Computed values

Task: estimate the DFT (PBE) result for Sr₂RuNbO₆ [P4/mmm, #123] (+3% biaxial (001) strain at constant perpendicular cell length).
Answer: average nearest-neighbor distance ⟨dNN⟩ 2.171 Å, minimum first-shell coordination distance d_min of Ru 2.037 Å and longest Ru bond length in the first coordination shell 2.077 Å